WP (tungsten monophosphide) [#187] / PBEsol / lowest optical phonon at the zone centre (negative if imaginary) 404.0 cm⁻¹
Cr2MoO9 [#65] / SevenNet-0 (machine-learned potential) / lowest optical phonon at the zone centre (negative if imaginary) -487.8 cm⁻¹
CoAg3 [#25] / PET-OMat-S (machine-learned potential) / lowest optical phonon at the zone centre (negative if imaginary) 69.12 cm⁻¹
MgBe2As2 [P-3m1] / r2SCAN+D4 / lowest optical phonon at the zone centre (negative if imaginary) 105.4 cm⁻¹ / mean electronic relative permittivity 9.366 / long-wavelength refractive index (mean over directions) 3.060 / birefringence (extraordinary less ordinary index) 0.017
MoSn2 [#180] / PBE / lowest optical phonon at the zone centre (negative if imaginary) 74.01 cm⁻¹
Ga3AlN4 [R-3m] / MACE-MPA-0 (machine-learned potential) / lowest optical phonon at the zone centre (negative if imaginary) 94.05 cm⁻¹
rutile cobaltous fluoride, ε_biax = -0.8% in the (001) plane / SevenNet-l3i5 (machine-learned potential) / lowest optical phonon at the zone centre (negative if imaginary) 48.02 cm⁻¹
GeZrO4 [#31] / SevenNet-l3i5 (machine-learned potential) / lowest optical phonon at the zone centre (negative if imaginary) 101.0 cm⁻¹